La3AuAl3Sn2 (P-62m) by DFT (r2SCAN) -> average net Bader charge per La atom 1.36 e, average net Bader charge per Au atom -2.26 e, average net Bader charge per Al atom 0.37 e, average net Bader charge per Sn atom -1.46 e
AgAuGa₂S₄ (I4̄, #82) by DFT (r2SCAN) -> average electron effective mass 0.15 mₑ
CaPbLa₂O₆ (R3, #146) by DFT (r2SCAN) -> cell volume per atom 16 Å^3/atom
Sr2AgAu2 (Immm) by DFT (r2SCAN) -> ε2^inter(0.5 eV) 43, ε2^inter(0.75 eV) 44, ε2^inter(1 eV) 23, ε2^inter(1.25 eV) 20, ε2^inter(1.5 eV) 18, ε2^inter(2 eV) 8.6
Cu₂As₂Se₅ (C2/m, #12) by r2SCAN+rVV10 -> cell volume per atom 23 Å^3/atom
PaCm4O10 (I4/mmm) by hybrid DFT (HSE06) -> calculated band gap in one spin channel 4.53 eV
MgCrRu2 (P4/mmm) by DFT (r2SCAN) -> 3d-projected electron count per Cr site in the occupied bands 5.0, normalized first moment of the occupied Cr 3d projected density of states about EF -2.61 eV, 4d-projected electron count per Ru site in the occupied bands 7.5, normalized first moment of the occupied Ru 4d projected density of states about EF -2.50 eV
Zr₂VRh (P4/mmm, #123) by DFT (r2SCAN) -> cell volume per atom 18 Å^3/atom